Calculated properties

formula	space group	method	theoretical bandgap energy [eV]
RbLiHg₂Cl₆	R3̄, no. 148	HSE06 hybrid DFT	3.89